First-principles data

orthorhombic PdSi, (010)-oriented surface, thickness t = 5.2 Å
functional: rev-vdW-DF2
work function: 4.71 eV

WTaO4 (P-421m), chlorine on the oxygen site (next to 2 Ta and 1 W), 1 of 16 replaced
functional: DFT-PBE
density of states within about 0.4 eV of the Fermi level: 0.342 states/eV per atom

Pb3SSeTe (I4mm), (100)-oriented surface, thickness t = 8.7 Å
functional: DFT-PBE
ionization potential: 4.59 eV

In3Ga2AlP6 (P3m1), neutral phosphorus vacancy (site 5 of 6), simulation box of 36 atoms
functional: DFT-PBEsol
remark: doubtful: the moment doesn't fit the electron count, so bands are partly filled on this k-mesh
net spin moment of the cell: 0.873 μB
largest spin moment on one atom: 0.094 μB

Zn16Ga2Se3S6Te9 (P1), middle pair
functional: AM05
remark: doubtful: it includes the strain energy of another functional's geometry
interaction energy of the pair (negative for attraction): -0.283 eV

SrGaAl2As (P3m1)
functional: DFT (LDA)
density of states within about 0.2 eV of the Fermi level: 0.246 states/eV per atom

Te-I, (0001)-oriented surface, thickness t = 13.9 Å
functional: PBE+SOC
remark: doubtful: it includes the strain energy of another functional's geometry
surface energy: 0.51 J/m2

ZrS3 (P21/m)
functional: DFT-r2SCAN
theoretical band gap: 1.41 eV
lab value: optical gap = 2.17 eV (monoclinic, single crystal, optical transmission)

SnPbSSe (R3m), neutral antisite tin on the lead sublattice, 28-atom simulation cell, with respect to the elemental phases
functional: DFT-PBEsol
remark: doubtful
formation energy: 0.18 eV

HfZrN2 (P-6m2), (11-20) surface, 4.7 Å film
functional: DFT-PBEsol
density of states within about 0.2 eV of the Fermi level: 0.651 states/eV per atom

ZnPb (Pm-3m), (110)-oriented surface, thickness t = 7.8 Å
functional: DFT-PBE
theoretical band gap: 0.00 eV

Sb4SeTe5 (C2/m), neutral antimony interstitial, 30-atom simulation cell, with respect to the elemental phases
functional: PBE+D3(BJ)
formation energy: 2.32 eV